Formula; Space group; Case; Method; Result; measured
TiPt8; I4/mmm; -; r²SCAN; net magnetic moment μ 0.00 μ_B/atom; -
Hf3Al7Si2; I-4m2; (114)-oriented surface; r²SCAN; surface energy 1.62 J m⁻²; -
Li4Zn2P2S; P-3m1; -; r2SCAN+D4; ρ_calc 2.98 g cm⁻³; -
Th5Sn3B; P63/mcm; -; GGA-PBEsol; square-wire resistivity ρ (w = 8 nm, T = 300 K) 51.7 micro-ohm cm; -
Sc4Pt3Au; Im-3m; -; r²SCAN; formation energy -1.19 eV/atom; -
InSiPS; P1; -; HSE; "minimum direct CB1–CB2 splitting near the CBM (HSE06, up to 5 eV) 0.11 eV; limited electron density-of-states effective mass (HSE06) 0.53 m_e"; -
Ba3C6F5; P3m1; -; r²SCAN; "lowest of the three principal plasma energies 0.03 eV; second-highest principal plasma energy divided by the highest 1; flat-surface solar absorptance 58 %; light transmittance τv of a layer of thickness 10 nm under daylight illumination 99 %; −Re(ε)/Im(ε) at a wavelength of 633 nm 0.84; reflectance at 633 nm 54 %"; -
Sr2Dy2CuAuTe3Se3; P21/m; -; r2SCAN+rVV10; formation energy -1.58 eV/atom; -
BaCu2O4; Fmmm; -; r2SCAN+rVV10; "modulus of elasticity in shear 30 GPa; elastic modulus 79 GPa"; -
CuZnAuSiTe4; I-4; -; r²SCAN; volume 27.9 Å³ per atom; -
CdTiSnSe4Br2; P3m1; -; r2SCAN+rVV10; "modulus of elasticity in shear 17 GPa; elastic modulus 43 GPa"; -
InNbO3; R-3; (0001)-oriented surface; r²SCAN; surface energy 0.04 J m⁻²; -
TmNb3O6; P6322; -; r2SCAN with the gap of HSE06, with independent particles; "extinction coefficient κ of the film at a wavelength of 365 nm 0.97; film n at 365 nm 3.33"; -
ZnBPO; R3m; -; r²SCAN; "modulus of elasticity in shear 91 GPa; elastic modulus 225 GPa"; -
Li5Ag2CuMg4Ge4Te16; P2; -; r2SCAN with the gap of HSE06, with independent particles; "extinction coefficient κ of the film at a wavelength of 248 nm 1.55; film n at 248 nm 2.82"; -
ScV2MoC3H; R3m; -; anisotropic Eliashberg theory in PBEsol; critical temperature within the anisotropic Migdal–Eliashberg formalism 11.1 K; -
CaThNb2O8; C2; -; r²SCAN; "ρ_calc 6.22 g cm⁻³; energy relative to competing phases 1 meV/atom; E_coh 7.03 eV/atom"; CaThNb2O8 (monoclinic, C2/c): density = 6.18 g/cm³ (powder)
dimanganese arsenide; P4/nmm; -; r²SCAN; bulk elastic modulus 75 GPa; -
Pt2HfO6; P42/mnm; -; r²SCAN; "αV/3 at 300 K (r2SCAN, full QHA) 2.3 ppm/K; percentage of the positive CTE contribution offset by negative-Grüneisen modes at 300 K (r2SCAN) 27 %; κ_lat/α_linear (r2SCAN, 300 K) 8.61 MW/m"; -
ferric oxide; Cmc21; -; r2SCAN+U; "maximum on-site magnetic moment 3.63 μ_B; magnetization 0.00 T; lowest energy among non-FM spin configurations, referenced to FM -334 meV per magnetic atom"; "Fe2O3 (maghemite (gamma)): saturation magnetisation = 0.478 T; Fe2O3 (α, corundum, R-3c): ordered moment = 5 μB (for Fe, approximate, neutron diffraction)"
Mg4Zr13O30; P-1; (-212)-oriented surface; r²SCAN; surface energy 1.00 J m⁻²; -
CaZnF4; I41/a; temperature: 300; HSE; "lattice thermal conductivity (LTC) along the highest-LTC direction, HSE06-BTE, 300 K 2.60 W/m·K; mean lattice contribution to the thermal conductivity at 300 K with all elements monoisotopic (Boltzmann equation, HSE06) 2.43 W/m·K; relative contribution of four-phonon processes to the scattering of heat-carrying modes at 300 K, from the Boltzmann transport equation with HSE06 12.0 %; cutoff MFP giving half of the total lattice thermal conductivity at 300 K by the BTE with the HSE06 hybrid functional 6.2 nm; a-axis lattice thermal conductivity at 300 K (BTE, HSE06) 2.60 W/m·K; κ_lat along the b axis at 300 K from the phonon Boltzmann equation in HSE06 2.60 W/m·K"; -
Cs3K3Pd2PtC6; Cm; -; r²SCAN; computed bandgap 1.60 eV; -
Sr3PbSeS3; Pm-3m; -; G0W0 with spin-orbit coupling; computed bandgap 1.36 eV; -
AgTi6Nb3O20; C2; -; HSE; computed bandgap 2.52 eV; -
Ba7Bi8O24; R32; -; r²SCAN; "lowest of the three principal plasma energies 3.15 eV; second-highest principal plasma energy divided by the highest 1; flat-surface solar absorptance 57 %; light transmittance τv of a layer of thickness 10 nm under daylight illumination 87 %; −Re(ε)/Im(ε) at a wavelength of 633 nm 0.00; reflectance at 633 nm 3 %"; -
beta1-NiZn; P4/mmm; (110) surface, no spin; r²SCAN; vacuum work function 4.55 eV; -
cubic GeTe; Fm-3m; (100) surface; r²SCAN; ionisation energy 4.40 eV; -
Pt4AsS7; P2/m; -; r²SCAN; volume 20.0 Å³ per atom; -
ZnIn2GeN4; Pmn21; temperature: 300, grain: 20; Boltzmann equation in PET-MAD, on a structure that the potential relaxed and DFT didn't; direction-averaged κL for 20 nm grains at 300 K from the phonon BTE with an MLIP 5.03 W/m·K; -
Re4Os2Ir; P21/m; -; Meep, on r2SCAN; extinction ratio of the wire-grid polariser at a wavelength of 365 nm 46.4 dB; -
Fe2Ge3; P-4c2; -; r²SCAN; net magnetic moment μ 0.00 μ_B/atom; -